Q: What does RPBE//r²SCAN+rVV10 give for the reaction GaCl3(g) + H* → GaCl2* + HCl(g) (exchange with a surface group; the molecule's Cl atom bonds to the surface group's H atom, and the rest of the molecule stays on the surface) at a surface Al atom on hydrogen-covered AlN(0001) (H on three top atoms in four, 1.00 nm² cell) (remark: not checked against measurements; other bonds change too)?
A: The reaction energy ΔE, separated reactants → separated products is -0.92 eV, the E(adsorbed products) − E(separated reactants), before desorption is -0.81 eV and the product desorption energy is -0.11 eV.

Q: What does r²SCAN+rVV10//rev-vdW-DF2 give for AlCl_ads + H_ads → Al_ads + HCl_ads on aluminum-terminated RuAl(100) (remark: this method puts whole depositions too far uphill)?
A: The ΔE_rxn (species adsorbed separately) is 1.65 eV.

Task: estimate the r²SCAN+rVV10//rev-vdW-DF2 result for SiH2Cl(a) → SiH2(a) + Cl(a) on NiSi(111)-Ni/Si (remark: not checked against measurements).
Answer: ΔE_rxn (species adsorbed separately) -0.61 eV

Q: What does r²SCAN+rVV10//rev-vdW-DF2 give for the reaction CN* → C* + N* on N/Ti-terminated TiN(100) (remark: not checked against measurements)?
A: The ΔE_rxn (species adsorbed separately) is 2.83 eV.

Task: estimate the r²SCAN+rVV10 result for the reaction Mo(cht)(CO)3 → Mo(cht)(CO)3* (between the inhibitors; Mo(cht)(CO)3 = tricarbonyl(cycloheptatriene)molybdenum) at a full inhibitor layer of (dimethylamino)trimethylsilane (bound by SiMe3(NMe2) → SiC5H14N* + ½ H2; 2.0 per nm²) on clean Mo(110) (1.54 nm² cell) (remark: not checked against measurements; the inhibitors move aside, over an unknown barrier).
Answer: E(adsorbed products) − E(separated reactants) -4.75 eV

Task: estimate the HSE06-D3(BJ)//r²SCAN+rVV10 result for the reaction N-H* + Ru(tmm)(CO)3 → N-Ru(CO)3(tmm·H)* (Ru(tmm)(CO)3 = tricarbonyl(trimethylenemethane)ruthenium) at a full inhibitor layer of butanoic acid (bound by nPrCOOH + NH2* → C4H7O2* + NH3; 4.3 per nm²), less one molecule per cell, on a-Si3N4 slab terminated by NH2 (4.3 nm⁻²) and NH (4.3 nm⁻²) (1.16 nm² cell) (remark: not checked against measurements; its edge-sharing tetrahedra may be unusually reactive; one patch of a glass that a learned potential made; the slab has a lower form).
Answer: E(adsorbed products) − E(separated reactants) 1.54 eV

Q: What does optB88-vdW//r²SCAN+rVV10 give for the reaction N-H* + MoCl5 → N-MoCl4* + HCl on SiO2(101) (α-cristobalite, NH2 coverage 4.9 nm⁻²) (1.63 nm² cell) (remark: not checked against measurements; the adsorbed by-product has given its proton to another atom; the slab has a lower form; the surface is metastable, as it has a lower form)?
A: The E(adsorbed products) − E(separated reactants) is -1.31 eV and the by-product desorption energy is 0.83 eV.

Q: What does RPBE//rev-vdW-DF2 give for the step in which adsorbed RhCl(PF3)2 and adsorbed Al(CH3)2 react to give adsorbed Al(CH3)2Cl and adsorbed Rh(PF3)2 on Al/Rh-terminated RhAl(110) (remark: this method puts whole depositions too far uphill)?
A: The ΔE_rxn (species adsorbed separately) is -0.97 eV.

Task: estimate the optB88-vdW//rev-vdW-DF2 result for the reaction MoBr* + H* → Mo* + HBr* on Si-terminated tetragonal MoSi2(112) (remark: this method puts whole depositions too far uphill).
Answer: ΔE_rxn (species adsorbed separately) 2.52 eV

Q: What does RPBE//rev-vdW-DF2 give for cyclo[CH(SiH)CHCHCHCH]* → cyclo[CH(Si)CHCHCHCH]* + H* on the Sc/Si-terminated ScSi(010) surface (axes c < a < b) (remark: not checked against measurements; the program warned about an electronic state)?
A: The ΔE_rxn (species adsorbed separately) is -0.22 eV.

Q: What does optB88-vdW//rev-vdW-DF2 give for the reaction SiBr2Cl2* → SiBr2Cl* + Cl* on Si-terminated C54-TiSi2(111) (remark: not checked against measurements)?
A: The ΔE_rxn (species adsorbed separately) is -0.75 eV.

Task: estimate the rev-vdW-DF2 result for the reaction cyclo[C(CH2CH3)CH2CH2CHCH]* → EtCpH* + H* on Ru(10-11) (EtCpH: 1-ethylcyclopentadiene) (remark: not checked against measurements).
Answer: ΔE_rxn (species adsorbed separately) -0.60 eV

Task: estimate the RPBE//rev-vdW-DF2 result for the reaction Rh(CH3C(O)CHC(CH2)O)(acac)2* → Rh(acac)2* + CH3C(O)CHC(CH2)O* on Rh(211) (acac: acetylacetonate) (remark: this method puts whole depositions too far uphill).
Answer: ΔE_rxn (species adsorbed separately) -1.08 eV

Q: What does optB88-vdW//rev-vdW-DF2 give for the reaction Ir(EtCp)(CO)* → Ir(EtCp)* + CO* on Ir(111) (remark: this method puts whole depositions too far uphill)?
A: The ΔE_rxn (species adsorbed separately) is -0.29 eV.

Q: What does r²SCAN+rVV10//rev-vdW-DF2 give for the reaction of adsorbed Mo(NH)Br3 to form adsorbed Mo(HBr)NBr2 at the molybdenum/nitrogen-terminated (001) face of beta-phase Mo2N (remark: this method puts whole depositions too far uphill; the program warned about an electronic state; a bond is so stretched that an adsorbate may be little more than its pieces)?
A: The ΔE_rxn (species adsorbed separately) is 2.15 eV.

Task: estimate the rev-vdW-DF2//r²SCAN+rVV10 result for the reaction [C6H6N]* + MoCl5 → Cl* + [C6H6N]MoCl4 at a full inhibitor layer of aniline (bound by aniline + OH* → C6H6N* + H2O; 2.3 per nm²), less one molecule per cell, on hydroxylated ZrO2(-111) in the monoclinic phase, with 4.5 bridging OH/nm² (1.33 nm² cell) (remark: not checked against measurements; other bonds change too).
Answer: overall reaction energy, separated reactants to separated products -0.49 eV

Q: What does rev-vdW-DF2//r²SCAN+rVV10 give for the reaction Mo(cht)(CO)3 → Mo(cht)(CO)2* + CO (Mo(cht)(CO)3 = tricarbonyl(cycloheptatriene)molybdenum) at a full inhibitor layer of acetylacetone (enol) (bound by Hacac + OH* → C5H7O2* + H2O; 3.6 per nm²), less one molecule per cell, on amorphous Al2O3 with 7.2 OH per nm² (1.11 nm² cell) (remark: not checked against measurements; one patch of a glass that a learned potential made; the slab has a lower form)?
A: The E(adsorbed products) − E(separated reactants) is 2.26 eV and the overall reaction energy, separated reactants to separated products is 1.98 eV.

Q: What does r²SCAN+rVV10//rev-vdW-DF2 give for the reaction NO* → N* + O* on Co/Si-terminated CoSi2(110) (remark: not checked against measurements)?
A: The ΔE_rxn (species adsorbed separately) is -3.23 eV.

Task: estimate the rev-vdW-DF2 result for the reaction Ta((CH3)3CNH)(NH3)* → Ta(NH3)* + (CH3)3CNH* on N-terminated ε-TaN(10-11) (remark: this method puts whole depositions too far uphill).
Answer: ΔE_rxn (species adsorbed separately) 0.03 eV

Task: estimate the r²SCAN+rVV10//rev-vdW-DF2 result for the reaction Al(CH3)3Cl* + TiCpCl2* → Ti(CH3)CpCl2* + Al(CH3)2Cl* on Al-terminated Al3Ti(110) (remark: this method puts whole depositions too far uphill; may include the slab's own magnetism; an adsorbate has partly split).
Answer: ΔE_rxn (species adsorbed separately) 0.59 eV

Q: What does r²SCAN+rVV10//rev-vdW-DF2 give for the reaction Ti(N(CH3)2)2* + H* → Ti(N(CH3)2)* + HN(CH3)2* on Al-terminated γ-TiAl(110) (remark: this method puts whole depositions too far uphill; the energy of spin polarization is rev-vdW-DF2's; the slab's lower magnetic state isn't used)?
A: The ΔE_rxn (species adsorbed separately) is 1.19 eV.

Task: estimate the rev-vdW-DF2 result for the reaction Rh(Me-amd)(CO)* → Rh(Me-amd)* + CO* on Si-terminated MnP-type RhSi(011) (axes b < a < c) (Me-amd: N,N'-dimethylacetamidinate) (remark: this method puts whole depositions too far uphill).
Answer: ΔE_rxn (species adsorbed separately) 0.56 eV

Q: What does rev-vdW-DF2 give for the elementary step SiF2* → SiF* + F* on the Ni-terminated (100) surface of δ-Ni2Si (axes b < a < c) (remark: not checked against measurements)?
A: The ΔE_rxn (species adsorbed separately) is 0.54 eV.

Task: estimate the optB88-vdW//rev-vdW-DF2 result for the reaction CH3C* → CH3* + C* on Si-terminated Mo5Si3(110) (remark: not checked against measurements).
Answer: ΔE_rxn (species adsorbed separately) 0.86 eV

Task: estimate the HSE06-D3(BJ)//r²SCAN+rVV10 result for the etch step (*Si)2(*SiBr)SiBr + HBr(g) → (*Si)(*SiBr)SiBr2 + *SiH (HBr breaking the Si-Si back bond) on Si(100)-(2×1):Br with one Br on each dimer atom (1.18 nm² cell) (remark: not checked against measurements; other bonds change too; the product probably lies well above its usual form).
Answer: reaction energy ΔE_r from the isolated reactants to the product 0.95 eV

Q: What does rev-vdW-DF2//r²SCAN+rVV10 give for the reaction O-H* + MoCl5 → O-MoCl4* + HCl on amorphous TiO2 with 4.1 OH/nm² (1.46 nm² cell) (remark: not checked against measurements; one patch of a glass that a learned potential made)?
A: The E(adsorbed products) − E(separated reactants) is -1.50 eV, the overall reaction energy, separated reactants to separated products is -1.15 eV and the by-product desorption energy is 0.35 eV.

Task: estimate the rev-vdW-DF2//r²SCAN+rVV10 result for the ligand transfer F* + Sn(acac)2 → acac* + SnF(acac), which hands acac to a top La atom (originally bonded to 9 F) on LaF3(0001) (1.33 nm² cell) (remark: not checked against measurements; the ligand ends on another atom).
Answer: overall reaction energy, separated reactants to separated products -0.19 eV and E_des of the gaseous product 0.69 eV

Q: What does rev-vdW-DF2//r²SCAN+rVV10 give for the reaction MoF5* + H2 → MoHF4* + HF on non-crystalline Ta2O5 with 4.7 OH nm⁻², on which O-H* + MoF6 → O-MoF5* + HF has taken place (1.27 nm² cell) (remark: not checked against measurements; one patch of a glass that a learned potential made; the precursor's own reaction is doubtful; the slab has a lower form)?
A: The overall reaction energy, separated reactants to separated products is 1.18 eV.

Task: estimate the PBE0-D3(BJ) on r²SCAN+rVV10 geometries result for the reaction La-O + HF → La-F + H-O of one molecule with one La-O bond in non-crystalline LaAlO3 (mean over 3 typical bonds) (remark: the same calculation in r2SCAN+rVV10 missed its lab check on reaction energies; a learned potential made the glass; the search is unsure in glasses with a metal; many such bonds gave no path).
Answer: E(product) − E(empty glass) − E(free molecule) -0.86 eV

Q: What does HSE06-D3(BJ)//r²SCAN+rVV10 give for the reaction C5H13O3Si* + H* → C5H14O3Si at a full inhibitor layer of trimethoxy(propyl)silane (bound by Si(nPr)(OMe)3 + H* → SiC5H13O2* + CH4O; 2.5 per nm²) on amorphous HfO2 with 6.7 OH/nm² (1.19 nm² cell) (remark: r2SCAN+rVV10 missed its lab check on layers' densities and losses; one patch of a glass that a learned potential made)?
A: The reaction energy ΔE, products in the adsorbed state is 1.07 eV, the E_rxn, separated final state is 2.20 eV and the by-product desorption energy is 1.13 eV.

Q: What does rev-vdW-DF2 give for the elementary step CH3C(C)NC* → CH3CC* + CN* on CoAl(110) with mixed Al/Co termination (remark: not checked against measurements; the program warned about an electronic state)?
A: The ΔE_rxn (species adsorbed separately) is -0.17 eV.

Task: estimate the r²SCAN+rVV10//rev-vdW-DF2 result for the bond scission of adsorbed CH3C(CH)OH that gives CH3C(C)OH* and H* on copper (111) (remark: not checked against measurements).
Answer: ΔE_rxn (species adsorbed separately) 0.15 eV